Calculated properties

We ran r2SCAN meta-GGA on Rb₂MgBe₂Se₄ [C2/m] and found that its energy separation ΔE to the next valence band is 0.09 eV.
When HfAuZn₂ [Cmcm] is calculated with r2SCAN meta-GGA, the position of the reflectivity dip is 430 nm and the dip reflectance is 48 %.
When NbFeNiRh [Pmmm] is calculated with r2SCAN meta-GGA, the mean imaginary part of the interband dielectric function from 800 to 2500 nm is 32.
When Na3Tm3TeSe8 [R-3m] is calculated with r²SCAN+rVV10 (remark: 4f levels left out), the energy above the convex hull is 14 meV/atom, the volumetric mass density is 5.72 g cm⁻³ and the formation energy with SOC is -1.573 eV/atom.
When W4Cr9 [R-3m] is calculated with r2SCAN meta-GGA, the W 5d orbital occupancy per atom is 4.9, the centre of gravity of the occupied W 5d states with respect to the Fermi energy is -2.71 eV, the Cr 3d orbital occupancy per atom is 5.1 and the centre of gravity of the occupied Cr 3d states with respect to the Fermi energy is -2.23 eV.
We ran r2SCAN meta-GGA on Au₅Zn₂ [Ibam] and found that its calculated VBM–CBM gap is 0.00 eV.
We ran r2SCAN meta-GGA on MoCrPt₁₄ [P4/mmm] and found that its Cr-projected spin moment magnitude from a calculation with spin-orbit coupling is 3.02 Bohr magnetons.
We ran r²SCAN+rVV10 on Bi₃Te₂Se [P-3m1] and found that its ε2^inter(0.5 eV) is 20, its ε2^inter(0.75 eV) is 24, its ε2^inter(1 eV) is 20, its ε2^inter(1.25 eV) is 20, its ε2^inter(1.5 eV) is 25 and its ε2^inter(2 eV) is 40.